Computed values

LaGeNO2 (Pmma); MACE-MPA-0 (machine-learned potential) (remark: without LO-TO splitting); highest phonon wavenumber at q = 0 (without LO–TO splitting): 864 cm^-1